Calculated properties

compound  symmetry  case  functional  remark  result
cleavage of RuCl2(CO)3* into RuCl(CO)3* and Cl* on CsCl-structured RuSi(110) with Ru/Si termination and 5.1 preadsorbed Cl per nm²  -  0.97 nm² of surface per periodic cell  harmonic transition-state theory on r2SCAN+rVV10//rev-vdW-DF2  the same calculation in rev-vdW-DF2 missed its lab check on clean surfaces' barriers; the surface itself rearranges; the layer rearranges into a higher form than its reference, and a lower one may exist; may be too fast, as any rise to the separated fragments isn't counted  log10 of the unblocked reaction probability per gas-surface encounter at 300 °C (no blocking by the layer) 0.0
a layer of atomic F on the Sc-terminated ScSi(010) surface  -  axes c < a < b, 5.2 F atoms/nm²  RPBE on rescaled rev-vdW-DF2 geometries  the same calculation in rev-vdW-DF2 missed its lab check on pure metals  ⟨E_ads⟩ per F, reference HF(g) − ½ H2(g), negative if exothermic -1.97 eV
Ge4SeS3  P-1  Br on Se's site, an ordered alloy  DD-RSH-CAM  this charge state isn't settled  d_min(Br–Ge), q = -1 2.53 angstrom; off-centre displacement of the Br atom at charge -1 0.09 angstrom
exchange reaction Ru(CH3)2Cl2(g) + Al(CH3)3(g) → Ru(CH3)3Cl(g) + Al(CH3)2Cl(g)  -  -  ωB97M-V on a saddle from the learned potential OrbMol-v2  not checked against measurements; DFT didn't confirm this saddle  singlet transition-state energy without ZPE relative to the free reactants -44.8 kJ mol⁻¹
amorphous indium gallium zinc oxide with an atomic ratio of In:Ga:Zn = 3:1:2  -  O atom (bonded to 1 In, 1 Ga and 1 Zn; to 2 In, 1 Ga and 1 Zn without the defect; 2.90 Å from the defect) at interstitial H (charge -1; as H on metal; nearest metals Zn at 1.7 Å, In at 1.9 Å, In at 2.2 Å, In at 2.8 Å and In at 3.2 Å)  DFT (r2SCAN)  such values missed their lab check; a learned potential made the glass; usually not the lowest form at this charge  ¹⁷O quadrupolar coupling constant C_Q 2.69 MHz; asymmetry parameter η of the electric field gradient tensor 0.88
Ge(100)-(2×1), with one H on each dimer atom  -  etch step (*Ge)2Ge(OH)2 + H2O(g) + H2O(g) → (*Ge)Ge(OH)3 + *GeH + H2O(g) (H2O breaking the Ge-Ge back bond, with a second H2O as the proton's relay; once the site has reacted with 1 H2O), 1.28 nm² cell  HSE06-D3(BJ)//r2SCAN+rVV10  r2SCAN+rVV10 missed its lab check on barriers  intrinsic activation barrier (referenced to the adsorbed reactants) 2.45 eV; TS energy relative to isolated reactants 1.43 eV; activation energy of the reverse reaction starting from the adsorbed products 1.41 eV
Ta(NtBu)(NEt2)3 adsorbed on bare bixbyite In2O3(111)  -  non-dissociative adsorption, θ = 0.56 nm⁻²  r2SCAN+rVV10  -  shortest bond length between an N atom of the adsorbate and an In atom of the surface 2.35 angstrom; shortest bond length between an Ta atom of the adsorbate and an O atom of the surface 2.31 angstrom; largest Ta-N bond length change, adsorbed minus free molecule 0.179 angstrom; largest C-N bond length change, adsorbed minus free molecule 0.028 angstrom; largest adsorption-induced change in C-C bond length -0.015 angstrom
amorphous indium gallium zinc oxide with an atomic ratio of In:Ga:Zn = 5:1:6  -  O atom (bonded to 4 Zn; 2.87 Å from the defect) at interstitial H (charge -1; as a hydroxyl; nearest metals Ga at 2.4 Å, In at 2.5 Å, Ga at 2.5 Å, Zn at 2.6 Å and Zn at 2.6 Å)  LAK on r2SCAN geometries  such values missed their lab check; a learned potential made the glass; it may ionize in a larger cell; metals trap two of the electrons, and in HSE06 such forms are almost never as stable as charge +1; includes a lasting rearrangement of the glass  ¹⁷O quadrupolar coupling constant C_Q 1.48 MHz
interstitial H near the interface of pseudomorphic Al0.5Ga0.5N on GaN(0001)  -  5.1 Å into the GaN from interface 2, the N face, (000-1), of GaN against Al0.5Ga0.5N, bonded to 1 N at charge +1, bonded to 3 Ga at charge -1  DFT (r2SCAN)  one site in one model; its depth differs with its charge; the same calculation in HSE06 missed its lab check  ε(+1/-1) − E_VBM, GaN 2.30 eV
cubic Y2O3  Ia-3  interstitial O next to interstitial O, charge -1, spin 1/2, about C1 symmetry, nucleus: Y with 7 O at 2.22 to 2.47 Å, 2.31 Å from the atom with the most spin  hybrid DFT (HSE06)  this charge is never the stable one; the isotropic part lacks core polarization  ⁸⁹Y Fermi contact coupling a_iso -7.56 MHz; ⁸⁹Y uniaxial hyperfine constant (A∥ − a_iso)/2 -2.42 MHz
Zn at the (11-21)[1-100] symmetric tilt grain boundary in hcp Ru  -  substituting for Ru, 1.19 solute atoms per nm²  DFT (r2SCAN)  -  minimum Zn-Ru distance 2.54 angstrom; Q_Bader of solute Zn 0.31 e; expansion normal to the boundary relative to the clean boundary -0.01 angstrom
an extra Ni atom in densified amorphous SiO2  -  charge 0, mean over cells  DD-PBE0 on r2SCAN geometries  not checked against measurements; the glass is a bond-switching model; an electronic state is unsure  energy barrier to migrate 10 Å from the most stable site 2.18 eV